First-principles data

1. thiospinel Ni2CoS4 (space group Fd-3m): r2SCAN mass density 4.71 g/cm³, energy above the convex hull of competing phases 38 meV/atom, energy of cohesion 4.18 eV/atom, DOS at EF 0.39 per eV per atom
2. ThHf2ZrN4 (space group R-3m), (01-15) surface: r2SCAN specific surface energy 1.74 J m-2
3. Rh2IrS4 (space group No. 12): r2SCAN+rVV10 bulk elastic modulus 174 GPa
4. Ag2HgGeTe3Se (space group Cm): r2SCAN+rVV10 G-modulus 12 GPa, Young's modulus of elasticity 32 GPa
5. CsRh48Te8 (space group No. 111): r2SCAN+rVV10 bulk elastic modulus 80 GPa
6. LaNi2Al3 (space group No. 63): r2SCAN, from the Fermi surface average plasma frequency 3.22 eV
7. Pb2Ti5O12 (space group No. 11): r2SCAN+U+rVV10 net spin moment 0.00 μB per atom
8. MoFeSi (space group No. 62): r2SCAN+rVV10 bulk elastic modulus 211 GPa